Simulation summary

With r2SCAN, we obtain for tetragonal LiCu2BiS4 [I-42m] ((001)-plane biaxial strain: -0.75%) a computed band gap Eg of 0.00 eV.
Calculations on Cu4Hg2SiGeS8 [Pm] (+1% uniaxial strain along [100]) with CHGNet 0.3.0 (machine-learned potential) (remark: without LO-TO splitting) yield a highest-frequency Γ mode without LO–TO splitting of 360 1/cm.
With r2SCAN, we obtain for orthorhombic Ti3NiPd2Ge3 [Amm2] (ε_[100] = +1.5%, uniaxial) a volume per atom of 15.0 Å3/atom.
With PBEsol, we obtain for monoclinic ZnHg3S2Se2 [C2] a G_VRH of 18.14 GPa, a polycrystalline Young's modulus (Hill) of 49.38 GPa, an ω_max(Γ) of the simulation cell of 290.3 1/cm, a Hg2SSe–Zn2SSe mixing energy (I-42d endmembers as reference) of 7.159 meV atom⁻¹, a VRH Poisson's ratio of 0.361 and a polycrystalline P-wave velocity of 3.377 km/s.
Calculations on tetragonal Sn2PbC [I-42d] with LDA yield an average DOS within approximately ±0.4 eV of the Fermi level of 0.164 states/eV per atom, a G_VRH of 42.11 GPa, a polycrystalline Young's modulus (Hill) of 105.8 GPa, a single-crystal elastic constant C11 of 118.4 GPa, a single-crystal elastic constant C12 of 43.33 GPa and a single-crystal elastic constant C13 of 57.70 GPa.
Calculations on monoclinic GaGe3C3N [Pm] with B3PW91 yield a computed smallest direct gap of 3.933 eV.
With PET-OMAD-S (machine-learned potential), we obtain for In2BiSbSe4 [P2/m] (+1.6% biaxial strain in the (001) plane) a volume per atom of 26.9 Å3/atom.
With rVV10, we obtain for rhombohedral ScGaZnO4 [R3m] ((0001)-plane biaxial strain: +1.5%) a computed band gap Eg of 2.11 eV.
With r2SCAN, we obtain for PdAgNiSn2 [P3m1] a ρ_calc of 9.249 g/cm³, a mean nearest-neighbor separation of 2.669 Å, a lattice parameter a of 4.368 Å, a length of lattice vector c of 5.545 Å and an avg. NN distance at the Ag site (11 neighbors) of 2.962 Å.
With MACE-MPA-0 (machine-learned potential), we obtain for Au4SnSb [P4mm] (remark: without LO-TO splitting) a highest-frequency Γ mode without LO–TO splitting of 112 1/cm.
With HSE06, we obtain for YAlN2 [C2/m] a computed band gap Eg of 3.02 eV.
Calculations on orthorhombic CaTe3 [Aea2] with MACE-MPA-0 (machine-learned potential) yield a lowest optical phonon frequency at Γ (imaginary shown as negative) of -49.50 1/cm.